First-principles data

At the r2SCAN+rVV10 level, K2AuAs (Cmcm) shows a shear elastic modulus of 12.3 GPa, a tensile modulus of 31.8 GPa, a Poisson's ratio ν of 0.29, a density ρ of 5.08 g/cm3, a bulk modulus of 24.8 GPa and a universal anisotropy index (5G_V/GR + KV/KR − 6) of 1.6. At the r2SCAN + spin-orbit coupling level, Na5B2P3O13 (P21) shows a VB spin splitting of 0.00 meV and an energy separation of the spin-split conduction bands of 0.00 meV. According to r2SCAN, Ti3Au2 (I4/mmm) (remark: metallic, and in good metals electrons carry most of the heat) has a K/G of 2.58, a compressional wave velocity of 4.52 km/s, a sound velocity vT (shear mode) of 2.29 km/s, an average elastic wave velocity vm of 2.57 km/s, a Debye characteristic temperature of 296 K and a theoretical minimum κL of 0.76 W/m·K. According to r2SCAN, MnFe2AuN (P4/mmm) has a density of states at the Fermi energy of 0.36 per eV per atom. At the r2SCAN level, ordered Y5Ge1.5Si1.5 (P-62m) shows an intraband plasma frequency of 1.63 eV, a root-mean-square Fermi velocity of 2.23 ×10⁵ m/s, a ρ0λ product of 44.4 ×10⁻¹⁶ Ω m², a lowest plasma frequency ωp of 1.62 eV, a largest principal plasma frequency of 1.64 eV and a ρλ along the most favorable axis of 38.7 ×10⁻¹⁶ Ω m². According to HSE06, C16H14CuN8 (P21/c) has a max abs(m) in Cu atomic spheres of 0.70 μ_B. At the r2SCAN level, Y2Ag2Al3 (C2/m) shows a shear elastic modulus of 50.5 GPa, a tensile modulus of 127 GPa, a Poisson's ratio ν of 0.25, a density ρ of 5.49 g/cm3, a bulk modulus of 85.5 GPa and a universal anisotropy index (5G_V/GR + KV/KR − 6) of 0.16. At the r2SCAN+U level, beta-Na2MnP2O7 shows an energy separation to the next valence band of the same spin of 0.21 eV and an energy separation between the spin-up and spin-down valence-band maxima of 0.18 eV.